Q: What does CCSD(T) embedded in RPA+ give for Zn interstitial migration in β-silicon nitride (q=0) (remark: In this method r2SCAN's two structures are level within 0.03 eV, so they probably aren't its own minimum and saddle, and its own barrier may be higher; this method missed its lab check)?
A: The E_mig for diffusion along [0 0 1] is 0.02 eV.